Simulation summary

- zinc-blende ZnS(110), with one H2S for each top Zn, a third of them split into SH and H, band of the scissor of SH2 bonded to Zn (4 modes per cell), 1.2 nm² cell: rev-vdW-DF2 harmonic wavenumber (intensity-weighted mean) 1129 cm-1
- Si(001)-(2×1) surface terminated with hydrogen except at the reaction site, band of the Ge-H stretch of GeH bonded to Ge and two Si (one mode per cell) at the reacting site after the step H2O(g) → OH* + H* (at the two atoms of one dimer (bare Ge and bare Ge)), cell area 2.4 nm²: rev-vdW-DF2 (remark: the product may have lower forms) harmonic wavenumber 1980 cm-1